DFT results

- an isolated pair of neutral Cd and W atoms, lowest electronic state found, spin-unrestricted: scalar-relativistic r²SCAN net number of unpaired electrons at 1.6 Å 4, net number of unpaired electrons at 1.8 Å 6, net number of unpaired electrons at 2 Å 6, net number of unpaired electrons at 2.2 Å 6, net number of unpaired electrons at 2.4 Å 6, net number of unpaired electrons at 2.6 Å 6